Simulation summary

r2SCAN+U+rVV10 run on PbMnCl6 (R-3m) finished: E above hull = 85 meV per atom, crystal density = 3.87 g/cm^3, heat of formation with spin-orbit effects included = -1.022 eV/atom
DFT (r2SCAN) run on CeCu6O8Br (No. 225) finished: mean net atomic charge of Ce from Bader analysis = 2.40 e, mean net atomic charge of Cu from Bader analysis = 1.17 e, mean net atomic charge of O from Bader analysis = -1.09 e, mean net atomic charge of Br from Bader analysis = -0.71 e
hybrid DFT (HSE06) run on C15H23NO5 (P1) finished: calculated direct gap Eg^dir = 3.21 eV, calculated Eg^SOC = 3.19 eV
DFT (r2SCAN) run on Hf4AgAuN2 (No. 38) finished: bulk modulus B0 = 179 GPa
hybrid DFT (HSE06) run on NaCuHg2F8 (Cmmm) finished: calculated band gap = 2.59 eV
r2SCAN+rVV10 run on GdSI (No. 59) finished: mean net atomic charge of Gd from Bader analysis = 1.93 e, mean net atomic charge of S from Bader analysis = -1.29 e, mean net atomic charge of I from Bader analysis = -0.63 e
DFT (r2SCAN) run on TiMnRh2 (P4/mmm) finished: density of states at the Fermi level = 0.21 per eV per atom
DFT (r2SCAN) run on Pd15Zn4Sb (No. 123) finished: Fermi-level DOS projected onto Pd 4d orbitals (per eV per Pd atom) = 0.94, Fermi-level DOS projected onto Zn 3d orbitals (per eV per Zn atom) = 0.016, Fermi-level DOS projected onto Sb 5s orbitals (per eV per Sb atom) = 0.049, Fermi-level DOS projected onto Sb 5p orbitals (per eV per Sb atom) = 0.30
DFT (r2SCAN) run on Y6P3TeSe2 (No. 12) finished: density of states at the Fermi level = 0.35 per eV per atom
r2SCAN+U run on Cs2UTeI5 (I4mm) finished: mean net atomic charge of Cs from Bader analysis = 0.85 e, mean net atomic charge of U from Bader analysis = 1.91 e, mean net atomic charge of Te from Bader analysis = -0.70 e, mean net atomic charge of I from Bader analysis = -0.58 e
r2SCAN shifted to the HSE06 gap run on NaTmGe2O6 (C2/c) finished: long-wavelength refractive index = 1.72, ε_inf = 2.95, optical constant n at 589 nm = 1.74, double refraction at long wavelengths = 0.024, birefringence at a wavelength of 589 nm = 0.025, Abbe number Vd = 52
DFT (r2SCAN) run on Ta4NbIn (C2/m) finished: Re(ε) at 633 nm = 0.15, imaginary part of the dielectric function at 633 nm = 26
r2SCAN+rVV10 run on Ca5SnSe6 (No. 12) finished: mean Ca Bader volume = 13.9 Å3, mean Sn Bader volume = 23.1 Å3, mean Se Bader volume = 36.9 Å3
r2SCAN+rVV10 run on AsP (No. 166) finished: cell volume per atom = 20.4 Å³/atom
DFT (r2SCAN) run on Zr5TiRh6 (No. 12) finished: small-sphere absorption in water over the 400–700 nm range = 12 μm²/μm³, small-sphere absorption in water over the 700–1350 nm range = 4.5 μm²/μm³
DFT (r2SCAN) run on Ac3NpN4 (Pmn21) finished: Np 5f electron count per atom (filled states) = 4.0, neptunium 5f band centre (filled states only, Fermi level at zero) = -0.61 eV, N 2p electron count per atom (filled states) = 3.8, nitrogen 2p band centre (filled states only, Fermi level at zero) = -2.86 eV
hybrid DFT (HSE06) run on Ra2MnMoO6 (Fm-3m) finished: calculated band gap = 2.71 eV
DFT (r2SCAN) run on YMgAu2Al2 (No. 164) finished: main component Vzz of the EFG tensor at Al = 3.07 ×10²¹ V/m², asymmetry parameter η of the Al EFG tensor = 0.00, Al NQCC (absolute value) = 10.9 MHz, highest nuclear quadrupole resonance frequency of aluminum = 3.26 MHz
DFT (r2SCAN) run on CaAgAuSn (No. 216) finished: Fermi-level DOS projected onto Ca 3d orbitals (per eV per Ca atom) = 0.30, Fermi-level DOS projected onto Ag 4d orbitals (per eV per Ag atom) = 0.031, Fermi-level DOS projected onto Au 5d orbitals (per eV per Au atom) = 0.065, Fermi-level DOS projected onto Sn 5s orbitals (per eV per Sn atom) = 0.036, Fermi-level DOS projected onto Sn 5p orbitals (per eV per Sn atom) = 0.38
DFT (r2SCAN) run on Ba2Sr6IrPd (No. 225) finished: magnetic moment = 0.16 μB per atom
r2SCAN+rVV10 run on CsMnAs (No. 129) finished: magnetic moment = 0.00 μB per atom
DFT (r2SCAN) run on Ti2Ni2Zn (Immm) finished: mean Ti Bader volume = 10.8 Å3, mean Ni Bader volume = 16.2 Å3, mean Zn Bader volume = 14.4 Å3
DFT (r2SCAN) run on LaIr4Ga (P6/mmm) finished: distance between the nearest iridium and gallium atoms = 2.56 angstrom, shortest Ir–Ir bond length = 2.61 angstrom, distance between the nearest lanthanum and gallium atoms = 3.16 angstrom, distance between the nearest lanthanum and iridium atoms = 3.16 angstrom
r2SCAN+rVV10 run on CsAuUS3 (No. 63) finished: main component Vzz of the EFG tensor at Cs = 8.14 ×10²¹ V/m², asymmetry parameter η of the Cs EFG tensor = 0.45, Cs NQCC (absolute value) = 0.675 MHz, highest nuclear quadrupole resonance frequency of cesium = 0.142 MHz
hybrid DFT (HSE06) run on K2HgSiS4 (C2) finished: calculated direct gap Eg^dir = 3.68 eV, calculated Eg^SOC = 3.22 eV, calculated spin-orbit-corrected direct band-gap energy = 3.67 eV
DFT (r2SCAN) run on Mg5PdAu2 (Pbam) finished: electronic density of states N(EF) with SO coupling = 0.34 per eV per atom
r2SCAN shifted to the HSE06 gap run on CeThN2Te (No. 107) finished: ordinary-ray index of refraction at a wavelength of 589 nm = 3.80, refractive index along the c axis at 589 nm = 3.71
DFT (r2SCAN) run on UNSe (P4/nmm) finished: formation energy from the elements = -1.65 eV/atom
DFT (r2SCAN) run on GdFe4B (No. 191) finished: Gd 5d electron count per atom (filled states) = 2.4, gadolinium 5d band centre (filled states only, Fermi level at zero) = -2.63 eV, Gd 4f electron count per atom (filled states) = 7.0, gadolinium 4f band centre (filled states only, Fermi level at zero) = -4.79 eV, Fe 3d electron count per atom (filled states) = 6.7, iron 3d band centre (filled states only, Fermi level at zero) = -2.60 eV
DFT (r2SCAN) run on ZrTaSb (No. 139) finished: Ta NQCC (absolute value) = 1956 MHz, highest nuclear quadrupole resonance frequency of tantalum = 417 MHz, main component Vzz of the EFG tensor at Sb = 0.07 ×10²¹ V/m², asymmetry parameter η of the Sb EFG tensor = 0.00, Sb NQCC (absolute value) = 0.958 MHz, highest nuclear quadrupole resonance frequency of antimony = 0.287 MHz
DFT (r2SCAN) run on Sr2GaVO6 (No. 225) finished: 11 component of the elastic stiffness tensor in Voigt notation = 303 GPa, 12 component of the elastic stiffness tensor in Voigt notation = 126 GPa, 44 component of the elastic stiffness tensor in Voigt notation = 125 GPa
hybrid DFT (HSE06) run on CaZnHf2N4 (No. 63) finished: calculated direct gap Eg^dir = 1.90 eV, calculated Eg^SOC = 1.57 eV, calculated spin-orbit-corrected direct band-gap energy = 1.91 eV